The reaction Al* + F* + H2O(g) → Al(OH)* + HF(g) at a top Al atom (originally bonded to 5 F) on α-AlF3(01-12) at its fivefold site (1.92 nm² cell) was studied in ωB97M-V//r²SCAN+rVV10 (remark: not checked against measurements), where its ΔE_rxn for the ligand-uptake step equals 0.05 eV.